DFT results

ReTa2Te3S3 in Cm; rev-vdW-DF2; ΔEf: -0.6 eV/atom
AgCa4GeN2 in Amm2; DFT (LDA) (remark: doubtful: it includes the strain energy of another functional's geometry); ΔEf: -1.0 eV/atom
RhCsSe2 in R-3m; MACE-MPA-0 (machine-learned potential); VRH shear modulus G: 23.31 GPa; Hill-averaged Young's modulus: 59.71 GPa; C11: 95.67 GPa; C12: 31.10 GPa; C13: 26.40 GPa; C33: 60.87 GPa
Zn6IrCaBa in P3m1; hybrid DFT (HSE06); ΔEf: -0.2 eV/atom
ZrTaNb in P3m1; MACE-MPA-0 (machine-learned potential) (remark: without LO-TO splitting); highest Γ-point phonon frequency: 135 cm^-1
COSe in R3m, under 4 GPa; HISS; calculated smallest direct gap: 5.134 eV; directionally averaged hole effective mass (harmonic mean): 1.435 m₀
Sc4PSeS2 in Imma, 46% unlike-species pairs, Imma ordering; DFT-PBEsol; cell volume per atom: 18 Å3/atom
SnCd2STe2 in C2/m; hybrid DFT (HSE06) (remark: doubtful: it includes the strain energy of another functional's geometry); ΔEf: -0.4 eV/atom